Calculations on the etch step (*Si)GeCl3 + Cl(g) → *Si• + GeCl4(g) (Cl• breaking the last Ge-Si back bond, from the Ge side; once the site has reacted with 2 Cl2; Ge in place of the reacting Si atom) on Si(100) 2×1 with both atoms of every dimer bearing one Cl (1.18 nm² supercell) with transition-state theory on RPBE//r²SCAN+rVV10 (remark: r2SCAN+rVV10 missed its lab check on barriers; a lower path may exist; includes the strain of a crowded layer; semilocal DFT tends to lower or remove radicals' barriers) yield a log10(k/s⁻¹) from the adsorbed state at 25 °C of 4.4.
With transition-state theory on r²SCAN+rVV10, we obtain for the etch step (*Si)SiF3 + HF(g) + H2O(g) → *SiH + H2O(g) + SiF4(g) (HF breaking the last Si-Si back bond, with H2O as the proton's relay; once the site has reacted with 2 HF) on Si0.5Ge0.5(100)-(2×1), with one H on each dimer atom (initial bond lengths of one Si at the site: Si–F 1.58, 1.59 and 1.59 Å, Si–Si 2.33 Å, 1.22 nm² surface cell) (remark: this method missed its lab check on barriers; one random arrangement of the alloy) a log10(k/s⁻¹) from the adsorbed state at 25 °C of -9.2, a log10(k/s⁻¹) from the adsorbed state at 250 °C of -1.0 and a log10(k/s⁻¹) from the adsorbed state at 600 °C of 3.2.